gallium(III) nitride / PBE+D3(BJ) / mean electronic relative permittivity 5.813 / long-wavelength refractive index (mean over directions) 2.411 [measured: electronic permittivity = 5.5, refractive index = 2.4 (hexagonal)]
GaSc3O6 (space group R-3), at 12 GPa / hybrid DFT (HSE06) / calculated smallest direct gap 6.356 eV